Simulation summary

We ran rev-vdW-DF2 on r2SCAN+rVV10 geometries on the reaction Si-O + CH3OH → Si-OCH3 + H-O of one molecule with one Si-O bond in amorphous organosilicate dielectric (SiCOH) averaging 0.67 methyl groups per silicon atom (simulated as Si27C18O45H54) (for one representative 1.62 Å Si–O bond, attacked Si coordinated by 3 O and 1 C, leaving O by 2 Si, Si–O–Si angle 150°) (remark: the same calculation in r2SCAN+rVV10 missed its lab check on reaction energies; the glass is a bond-switching model) and found that its reaction energy (from the free gas and the empty glass, negative if favourable) is 0.24 eV.

When the reaction La-O + HF → La-F + H-O of one molecule with one La-O bond in LaAlO3 in non-crystalline form (one 2.22 Å bond screened for low product energy, nearest neighbours 6 O for the attacked La and 3 La for the leaving O, whose remaining bonds lie 118° and 127° from this one) is calculated with rev-vdW-DF2 on r2SCAN+rVV10 geometries (remark: the same calculation in r2SCAN+rVV10 missed its lab check on reaction energies; a learned potential made the glass; other bonds change too; the search is unsure in glasses with a metal; the molecule falls apart with no barrier; the attacked bond doesn't fully break), the reaction energy (from the free gas and the empty glass, negative if favourable) is -2.29 eV.

When hydrogen loss from adsorbed CNH2 (CNH2* → CNH* + H*) on the Si/Ti-terminated C54-TiSi2(131) slab with bulk axes a < b < c is calculated with r2SCAN+rVV10//rev-vdW-DF2 (remark: not checked against measurements), the reaction energy (each species adsorbed separately) is 0.28 eV.

When the reaction Si-C + CH3OH → Si-OCH3 + H-C of one molecule with one Si-C bond in hydrogenated amorphous silicon carbonitride (SiCN:H) with 39% H (modelled as Si36N22C28H54) (mean over 3 typical bonds) is calculated with r2SCAN on r2SCAN+rVV10 geometries (remark: the same calculation in r2SCAN+rVV10 missed its lab check on reaction energies; the glass is a bond-switching model; many such bonds gave no path), the reaction energy (from the free gas and the empty glass, negative if favourable) is 1.07 eV.